Calculations on SeSnTi in P4/nmm with r²SCAN yield a titanium 3d density of states at the Fermi energy per eV per titanium atom of 0.92, a tin 5s density of states at the Fermi energy per eV per tin atom of 0.018, a tin 5p density of states at the Fermi energy per eV per tin atom of 0.086 and a selenium 4p density of states at the Fermi energy per eV per selenium atom of 0.047.
With r²SCAN, we obtain for Cu4NiPd3 in P4/mmm a spectral reflectance R(λ) at 450 nm of 58 %, a spectral reflectance R(λ) at 550 nm of 62 %, a spectral reflectance R(λ) at 633 nm of 65 % and a spectral reflectance R(λ) at 650 nm of 66 %.
Calculations on Co2Rh2Ir3 in C2/m with r²SCAN yield a volume of 13 Å³ per atom.
With r2SCAN+rVV10, we obtain for CuMnIn2Te4 in I-42m an E_form of -0.3 eV per atom.
With r2SCAN+U, we obtain for Cr4F11O in C2 a C44 of 77.9 GPa, a C55 of 83.8 GPa, a C66 of 55.2 GPa, a C15 of -25.9 GPa, a C25 of 45.4 GPa and a C35 of 0.6 GPa.
With r²SCAN, we obtain for ordered Ba0.2Ca0.8Zn in P4/mmm a L* value of 80, an a* of -2, a colour coordinate b* of 0.00 and a metric chroma C*_ab of 2.
Calculations on Zr6AgAl in I4/mmm with r²SCAN yield an unscreened intraband plasma energy of 3.79 eV, a minimum principal-axis bare plasma energy ħω_p,min of 2.71 eV, a lowest plasmon energy of 15.87 eV, a quasi-static Q_LSPR (−ε_1/ε_2) at 633 nm of 0.28, a solar absorptivity of the opaque material of 40 % and a visible light transmittance of a 10 nm film of 26 %.
Calculations on BaBe2Cl6 in C2/c with r2SCAN+rVV10 shifted to the HSE06 gap yield a long-wavelength refractive index of 1.69, a high-frequency dielectric constant of 2.85, an index of refraction at 589 nm of 1.71, an optical anisotropy Δn in the long-wavelength limit of 0.023, a birefringence value (Δn) at λ = 589 nm of 0.025 and a V-number of 50.
With r2SCAN+rVV10, we obtain for BaCl6Ru in C2/c a mean Bader basin volume V_Bader of Ba of 25.2 Å^3, a mean Bader basin volume V_Bader of Ru of 12.5 Å^3 and a mean Bader basin volume V_Bader of Cl of 29.0 Å^3.
With r²SCAN, we obtain for Pd4Sc2SnZn in R-3m a C11 of 211 GPa, a C12 of 106 GPa, a C13 of 93.7 GPa, a C33 of 217 GPa, a C44 of 31.1 GPa and a C14 of -21.1 GPa.
With r²SCAN, we obtain for TaFeIrZn in F-43m an abs(m_spin) on Fe (SOC) of 2.37 μB and an abs(m_spin) on Ir (SOC) of 0.19 μB.
Calculations on InNa2O4Tl in P2/m with HSE yield a calculated energy gap of 2.4 eV.
With r²SCAN, we obtain for Pd8Zn2As in Immm a palladium 4d density of states at the Fermi energy per eV per palladium atom of 0.26, a zinc 3d density of states at the Fermi energy per eV per zinc atom of 0.008, an arsenic 4s density of states at the Fermi energy per eV per arsenic atom of 0.049 and an arsenic 4p density of states at the Fermi energy per eV per arsenic atom of 0.46.
Calculations on CoGa2 in P4/mmm with r²SCAN yield a volume of 15 Å³ per atom.
With r2SCAN+U, we obtain for B2InMnO6 in P-1 a bulk-to-shear modulus ratio of 2.08, a longitudinal sound velocity of 7.48 km s⁻¹, a transverse sound velocity of 4.05 km s⁻¹, a mean sound speed of 4.51 km s⁻¹, a characteristic Debye temperature Θ of 628 K and a κ_min of 1.9 W/m-K.
Calculations on AgHg3O6Sb in R-3c with r²SCAN yield an electron effective mass of 0.70 mₑ.
Calculations on K2Fe(SO4)2·6H2O in P21/c with r2SCAN+U yield a G of 11.1 GPa, a Young's modulus (Y) of 29.2 GPa, a Poisson's ratio σ of 0.32, a crystal density of 2.20 g/cm3, an incompressibility K of 26.8 GPa and a universal elastic anisotropy (A_U) of 0.32. In experiments on it, the density is 2.17 g/cm³.
With r²SCAN, we obtain for Ta5W3 in Cmmm a real part of the dielectric function at 633 nm of -1.5 and an imaginary part of the dielectric function at 633 nm of 14.
With r2SCAN+U, we obtain for CoMgO24P6Sn2V3 in P1 an electron DOS effective mass of 12 mₑ, a conduction band effective density of states N_c at 300 K of 1e+21 cm⁻³, an energy separation to the next conduction band of the same spin of 0.11 eV, an absolute energy difference between the majority- and minority-spin conduction band edges of 1.00 eV, a hole effective mass m_p* of 37 mₑ and a hole DOS effective mass of 11 mₑ.
With r²SCAN, we obtain for Ag4Ba2Sr3 in P21/c a distance between nearest silver atoms of 2.89 Å, a distance between the nearest strontium and silver atoms of 3.29 Å and a distance between the nearest barium and silver atoms of 3.56 Å.
Calculations on N6Na3NbPa2 in C2/m with r²SCAN yield a volume of 14 Å³ per atom.
With r²SCAN, we obtain for Ga3Mn in P42/mnm a d(log moment)/d(log volume) of 2.67 and an incompressibility K of 80.3 GPa.
Calculations on Hf5Sn3 in P63/mcm with r²SCAN yield a maximum ρλ over the transport axes of 36.5 ×10⁻¹⁶ Ω m².
With r²SCAN, we obtain for Fe2Rh3Zn in P4/mmm a L* value of 82, an a* of -1, a colour coordinate b* of 1 and a metric chroma C*_ab of 1.